Simulation summary

AgInSnTe2Se2 (P1) by MACE-MPA-0+D3(BJ) (machine-learned potential) -> Voigt–Reuss–Hill shear modulus 12.88 GPa, polycrystalline Young's modulus (Hill) 33.88 GPa, frequency of the highest optical mode at Γ in the computed cell 208.0 cm-1, AgInSnTe4–AgInSnSe4 mixing energy (I-4 endmembers as reference) 2.161 meV/atom, polycrystalline Poisson's ratio ν (Hill average) 0.315, longitudinal sound speed in the polycrystalline material 2.850 km/s
rhombohedral Sr2AgAs (R-3m, no. 166) by r2SCAN (remark: without LO-TO splitting) -> maximum zone-center phonon frequency (no LO-TO splitting) 152 cm-1
tetragonal BAl4Sb5 (I-4, no. 82) by PBEsol -> C13 44.83 GPa, C33 95.07 GPa, C44 43.41 GPa, polycrystalline Poisson's ratio ν (Hill average) 0.262, HV (empirical estimate) 5.193 GPa, longitudinal sound speed in the polycrystalline material 4.838 km/s
CaRuO4 (I41/a) by r2SCANh -> computed bandgap 1.68 eV
half-Heusler HfRhSb by HSE06 -> computed bandgap 1.50 eV
tetragonal Mn2GeSiAs4 (I-4, no. 82) by SevenNet-l3i5 (machine-learned potential) (remark: not the ground state) -> C44 18.92 GPa, frequency of the highest optical mode at Γ in the computed cell 319.3 cm-1, polycrystalline Poisson's ratio ν (Hill average) 0.400, longitudinal sound speed in the polycrystalline material 4.357 km/s, isotropic aggregate VS 1.782 km/s, Debye temperature derived from elastic moduli 209.1 K
orthorhombic TaWV2P4 (Fmm2, no. 42) by r2SCAN -> volume per atom 14.2 Å³ per atom
monoclinic HfZrSe2Te2 (P2/m, no. 10) by rev-vdW-DF2 -> near-Fermi-level density of states (DOS, window half-width ≈ 0.2 eV) 0.189 states/eV per atom, Voigt–Reuss–Hill shear modulus 20.29 GPa, polycrystalline Young's modulus (Hill) 49.66 GPa, polycrystalline Poisson's ratio ν (Hill average) 0.224
Zn2Si2PAs3 (C2) by LDA -> volume per atom 20.1 Å³ per atom
tetragonal Mn2AlPb (I4mm, no. 107) by r2SCAN -> volume per atom 15.9 Å³ per atom
kesterite-type copper manganese tin sulfide, in the Cu2MgSnS4 lattice by PBEsol+DMFT -> computed bandgap 0.60 eV; vs experimental value: unstrained Cu2MnSnS4 (stannite, I-42m): band gap = 1.59 eV (direct)
orthorhombic IrPtGeSi (Pmc2_1, no. 26) by r2SCAN -> room-temperature resistivity 23.7 μΩ·cm
tetragonal MgCd2STe2 (I-4m2, no. 119) by LDA -> Debye temperature derived from elastic moduli 184.2 K
tetragonal WTiSi2 (P4mm, no. 99) by AM05 -> near-Fermi-level density of states (DOS, window half-width ≈ 0.2 eV) 0.454 states/eV per atom, Fermi velocity averaged over the Fermi surface 5.362 10⁵ m/s
tetragonal Ca4AsSbO (I4mm, no. 107) by PET-OMat-S+D3(BJ) (machine-learned potential) (remark: without LO-TO splitting) -> maximum zone-center phonon frequency (no LO-TO splitting) 397 cm-1
rhombohedral Pb2Cd3STe4 (R3m, no. 160) by AM05 (remark: doubtful: it includes the strain energy of another functional's geometry) -> ΔEf -0.32 eV per atom
ZrTaSnSe6 (P3m1) by vdW-DF-cx (remark: doubtful: it includes the strain energy of another functional's geometry) -> ΔEf -0.80 eV per atom
cubic Mo6CuAg (Pm-3, no. 200) by r2SCAN+D3(BJ)-ATM -> ΔEf 0.31 eV per atom
monoclinic FeNi5 (P2/m, no. 10) by HSE06 -> volume per atom 11.3 Å³ per atom
orthorhombic YRhAuCd (Pmmm, no. 47) by optB88-vdW -> volume per atom 19.6 Å³ per atom
orthorhombic LuAuOSe (Cmme, no. 67) by HSE06 (remark: without LO-TO splitting) -> maximum zone-center phonon frequency (no LO-TO splitting) 515 cm-1
cubic ScHfMo4 (F-43m, no. 216), under 2.5 GPa by HISS -> wavenumber of the lowest-lying optical phonon at the Brillouin zone centre (negative if imaginary) 149.2 cm-1
HfTaW2Si2 (Fmm2) by HSE06 (remark: without LO-TO splitting) -> maximum zone-center phonon frequency (no LO-TO splitting) 462 cm-1
Y2Ir2Cu (Immm), on the lattice of Y2Ir2Ag by PBEsol -> dimensionless electron–phonon coupling λel-ph 0.486, electron mean free path at room temperature 5.848 nm
monoclinic Mg2Zn2CdO5 (Cm, no. 8) by MACE-MPA-0 (machine-learned potential) -> isotropic aggregate VS 2.811 km/s, Debye temperature derived from elastic moduli 398.9 K
PdPt5Ge3 (Amm2) by PBEsol -> ΔEf -0.43 eV per atom
cubic Rb2PbZnF6 (Fm-3m, no. 225), under 5 GPa by r2SCAN -> static dielectric constant ε0 11.4
monoclinic Zr6ScGa2O3 (C2/m, no. 12) by LDA -> near-Fermi-level density of states (DOS, window half-width ≈ 0.4 eV) 0.731 states/eV per atom
B2 MnPd (Pm-3m), +5.4% shear strain between [110] and [001] by rVV10 (remark: not the ground state; doubtful) -> Fermi velocity averaged over the Fermi surface 4.798 10⁵ m/s
TaCo2Ga (Fm-3m), -1.2% biaxial strain in the (001) plane by LDA -> near-Fermi-level density of states (DOS, window half-width ≈ 0.2 eV) 0.884 states/eV per atom, Fermi velocity averaged over the Fermi surface 2.175 10⁵ m/s, spin polarization near the Fermi level -8.28 %, maximum site-projected spin moment 0.675 μ_B
Cd2HgZn3S6 (P3m1) by PBEsol -> C13 47.17 GPa, C33 124.3 GPa, C44 19.96 GPa, polycrystalline Poisson's ratio ν (Hill average) 0.346, longitudinal sound speed in the polycrystalline material 4.374 km/s, isotropic aggregate VS 2.123 km/s
trigonal MgHg2Zn3S6 (P3m1, no. 156) by r2SCAN -> wavenumber of the lowest-lying optical phonon at the Brillouin zone centre (negative if imaginary) 20.49 cm-1